{"compound": "Tm₂InSi₂", "space_group": "P4/mbm, no. 127", "method": "r2SCAN meta-GGA", "shear modulus [GPa]": 55, "Young's modulus [GPa]": 135}
{"compound": "Cs8PdI6", "space_group": "I4/mmm", "method": "r²SCAN+rVV10", "shear modulus [GPa]": 7, "Young's modulus [GPa]": 17}
{"compound": "KLaBe₂Si₂", "space_group": "P-3m1, no. 164", "method": "r2SCAN meta-GGA", "shear modulus [GPa]": 35, "Young's modulus [GPa]": 85}
{"compound": "cerium brannerite (CeTi₂O₆)", "method": "r²SCAN+rVV10", "shear modulus [GPa]": 65, "Young's modulus [GPa]": 172}
{"compound": "SrY₃Si₄", "space_group": "P2₁/m, no. 11", "method": "r2SCAN meta-GGA", "shear modulus [GPa]": 58, "Young's modulus [GPa]": 139}
{"compound": "Ra₂Zr₆N₉", "space_group": "P-31m, no. 162", "method": "r2SCAN meta-GGA", "shear modulus [GPa]": 84, "Young's modulus [GPa]": 212}
{"compound": "Na3Al2V3O12", "space_group": "Ia-3d", "method": "GGA-PBEsol", "shear modulus [GPa]": 60, "Young's modulus [GPa]": 150}
{"compound": "Ca₂U₂O₇", "space_group": "Fd-3m, no. 227", "method": "r2SCAN meta-GGA", "shear modulus [GPa]": 60, "Young's modulus [GPa]": 152}
{"compound": "MoRe₇Al₄", "space_group": "Cm, no. 8", "method": "r2SCAN meta-GGA", "shear modulus [GPa]": 146, "Young's modulus [GPa]": 370}
{"compound": "SbTeF7", "space_group": "P1", "method": "r²SCAN+rVV10", "shear modulus [GPa]": 10, "Young's modulus [GPa]": 25}
{"compound": "CaBiO₂Cl", "space_group": "P2₁/m, no. 11", "method": "r²SCAN+rVV10", "shear modulus [GPa]": 21, "Young's modulus [GPa]": 56}
{"compound": "Hf3Zr9O23", "space_group": "P1", "method": "r2SCAN meta-GGA", "shear modulus [GPa]": 88, "Young's modulus [GPa]": 224}
{"compound": "Si", "space_group": "P4₂/ncm, no. 138", "experiment": "Si (Fd-3m): shear modulus 68.1 GPa (treated as isotropic solid), Young's modulus 161 GPa (polycrystal, approximate value)", "method": "r2SCAN meta-GGA", "shear modulus [GPa]": 56, "Young's modulus [GPa]": 140}
{"compound": "Pt₅Ge₂", "space_group": "C2/c, no. 15", "method": "r2SCAN meta-GGA", "shear modulus [GPa]": 55, "Young's modulus [GPa]": 150}
{"compound": "Li₄ScHf₂N₅", "space_group": "P2₁/c, no. 14", "method": "r2SCAN meta-GGA", "shear modulus [GPa]": 131, "Young's modulus [GPa]": 306}
{"compound": "SrCaW₂O₈", "space_group": "I-4, no. 82", "method": "r2SCAN meta-GGA", "shear modulus [GPa]": 36, "Young's modulus [GPa]": 95}
{"compound": "Ba₃CaBe₄(CN₂)₂N₄", "space_group": "P4/nbm, no. 125", "method": "r2SCAN meta-GGA", "shear modulus [GPa]": 47, "Young's modulus [GPa]": 120}
{"compound": "Co₂Ni₃Zn₂Ga₂Ge₂", "space_group": "Immm, no. 71", "method": "r2SCAN meta-GGA", "shear modulus [GPa]": 64, "Young's modulus [GPa]": 167}
{"compound": "Cs2Mg2PtTiSb2O12", "space_group": "P-1", "method": "r2SCAN meta-GGA", "shear modulus [GPa]": 34, "Young's modulus [GPa]": 89}
{"compound": "Ba2Ca3Si2N6", "space_group": "P-1", "method": "r2SCAN meta-GGA", "shear modulus [GPa]": 31, "Young's modulus [GPa]": 81}
{"compound": "TlLaO₂", "space_group": "R-3m, no. 166", "method": "r²SCAN+rVV10", "shear modulus [GPa]": 34, "Young's modulus [GPa]": 89}
{"compound": "Ru₂GaAs", "space_group": "P2₁, no. 4", "method": "r²SCAN+rVV10", "shear modulus [GPa]": 87, "Young's modulus [GPa]": 227}
{"compound": "Cu₁₄MgO₁₆", "space_group": "P-1, no. 2", "method": "r²SCAN+U+rVV10", "shear modulus [GPa]": 43, "Young's modulus [GPa]": 116}
{"compound": "Ag₃Sb", "space_group": "Pmmn, no. 59", "method": "r2SCAN meta-GGA", "shear modulus [GPa]": 19, "Young's modulus [GPa]": 53}